Calculated properties

A surface Ni atom (bonded to 4 Si, and to 2 C of the adsorbate; 0.2 Å above the adsorbate-free surface's top heavy atom) beside intact adsorbed aniline on pristine (010) facet of Pnma NiSi (smallest lattice constant b) (coverage 0.89 per nm²) was studied in PBEsol ΔSCF on r²SCAN+rVV10 geometries (remark: its lab check passed, but had no case like this; the thin slab distorts; the surface is metastable, as it has a lower form), where its ΔE_B(Ni 2p3/2) relative to the substrate line equals -0.54 eV.